{"formula": "YRhSn", "sg": "Pnma", "xc": "r²SCAN", "mean Y Bader volume [Å^3]": 16.0, "mean Rh Bader volume [Å^3]": 24.1, "mean Sn Bader volume [Å^3]": 24.2}